Simulation summary

At the r²SCAN with HSE06 band edges level, a La_Mg center in tetragonal MgF₂ (with the pure elements as reservoirs) (remark: not converged with the cell's size; not checked against measurements) shows a formation energy ΔE_f with the Fermi level at the center of the bandgap of -0.91 eV and a thermodynamically stable charge state at E_F = E_VBM + E_g/2 of 1 e.
According to r²SCAN with HSE06 band edges, a Pt_Ga center in zinc blende GaAs (with the pure elements as reservoirs) (remark: not checked against measurements) has a formation energy ΔE_f with the Fermi level at the center of the bandgap of 1.90 eV and a thermodynamically stable charge state at E_F = E_VBM + E_g/2 of 0.00 e.
According to HSE, a Na_Zn center in ZnInGaO₄ (R3m, rhombohedral) (with the pure elements as reservoirs) (remark: a lower state may be missing; not checked against measurements) has a formation energy ΔE_f with the Fermi level at the center of the bandgap of 1.75 eV, a thermodynamically stable charge state at E_F = E_VBM + E_g/2 of -1 e, a ΔE_f(q = +1) with the Fermi energy at the VBM of 2.31 eV, a ΔE_f(q = 0) with the Fermi energy at the VBM of 2.62 eV and a ΔE_f(q = -1) with the Fermi energy at the VBM of 3.28 eV.
At the r²SCAN with HSE06 band edges level, a Ge_Sc center in ordered Sc₀.₁₂₅Al₀.₈₇₅N (Cm, monoclinic) (an ordered alloy, with the pure elements as reservoirs) (remark: not checked against measurements) shows a formation energy ΔE_f with the Fermi level at the center of the bandgap of 2.35 eV and a thermodynamically stable charge state at E_F = E_VBM + E_g/2 of 1 e.
At the rev-vdW-DF2 with HSE06 band edges level, a Hf_Cu center in cuprite (Cu₂O) (with the pure elements as reservoirs) (remark: not checked against measurements) shows a formation energy ΔE_f with the Fermi level at the center of the bandgap of -2.01 eV and a thermodynamically stable charge state at E_F = E_VBM + E_g/2 of 1 e.
According to r²SCAN with HSE06 band edges, a Hᵢ center in Dy₂O₃ (Ia3̄, cubic) (with the pure elements as reservoirs) (remark: a lower state may be missing; the guest's 4f shell is frozen; not checked against measurements) has a formation energy ΔE_f with the Fermi level at the center of the bandgap of 0.06 eV and a thermodynamically stable charge state at E_F = E_VBM + E_g/2 of 1 e.
At the rev-vdW-DF2 with HSE06 band edges level, Au on Sn's site in alpha-SnO (P4/nmm) (with the pure elements as reservoirs) (remark: an unsure finite-size correction; not converged with the cell's size; not checked against measurements) shows a formation energy ΔE_f with the Fermi level at the center of the bandgap of 2.57 eV and a thermodynamically stable charge state at E_F = E_VBM + E_g/2 of -1 e.
According to r²SCAN with HSE06 band edges, an O_N center in ordered Ga₀.₁₂₅Al₀.₈₇₅N (Cm, monoclinic) (an ordered alloy, on the 4b site with 3 Al + 1 Ga neighbours at a mean 1.90 Å, with the pure elements as reservoirs) (remark: a lower state may be missing; not checked against measurements) has a formation energy ΔE_f with the Fermi level at the center of the bandgap of -2.29 eV and a thermodynamically stable charge state at E_F = E_VBM + E_g/2 of 1 e.